First-principles data

| compound | symmetry | system | theory | remark | result |
|---|---|---|---|---|---|
| V$_2$AlC MAX phase | - | isolated Rh impurity | r²SCAN | it replaces Al | solution energy at the solubility limit 1.16 eV; ΔV on adding the solute 0.2 Å³ per solute atom |
| C$_{14}$H$_{18}$O$_{12}$S$_2$Zn(021) surface | P-1, no. 2 | O-terminated, with 3 H beneath, from the bulk band edges | HSE06 | - | E$_{vac}$ − E$_{CBM}$ 3.2 eV |
| Y$_3$Ga$_5$O$_{12}$ | Ia-3d, no. 230 | Ga vacancy ($\mathrm{V_{Ga}}$), 24d: 0.38, 0, 0.25 | r2SCAN with HSE06 band edges | - | triple acceptor level (2-/3-) above E$_v$ 2.70 eV; triple acceptor level (2-/3-) below E$_c$ 2.65 eV |
| PrIrP | I41md | (112) surface, ending in Ir over Pr | r²SCAN | - | work function Φ 3.6 eV |
| 4H-SiC | P63mc | F on C's site next to interstitial F | r²SCAN | - | binding energy of the complex (isolated defects minus complex) for ($\mathrm{F_{C}}$–$\mathrm{F_{i}}$)$^{••}$ formed from $\mathrm{F_{C}}^{•••}$ + $\mathrm{F_{i}}$′ 4.97 eV; binding energy of the complex (isolated defects minus complex) for ($\mathrm{F_{C}}$–$\mathrm{F_{i}}$)$^{•}$ formed from $\mathrm{F_{C}}^{••}$ + $\mathrm{F_{i}}$′ 3.90 eV; binding energy of the complex (isolated defects minus complex) for ($\mathrm{F_{C}}$–$\mathrm{F_{i}}$)$^{×}$ formed from $\mathrm{F_{C}}^{•}$ + $\mathrm{F_{i}}$′ 2.32 eV |
| SnNbS$_2$(10-11) surface | P6$_3$/mmc, no. 194 | terminated by half a plane of S, with Sn beneath | r²SCAN | - | work function Φ 4.8 eV |
| La3CuSnSe7 | P63 | H interstitial (H_i), in the growth limit that most favours this defect | r2SCAN+rVV10 with HSE06 band edges | further charges may be stable | energy of defect formation with the Fermi level at the gap centre 1.88 eV |
| KS2F9 | P-1 | - | r2SCAN+rVV10 | - | layer exfoliation energy 12.0 meV/Å²; E$_{exfol}$/atom 19 meV atom⁻¹; exfoliation energy of the unrelaxed monolayer 14.6 meV/Å²; monolayer ionization energy 7.94 eV |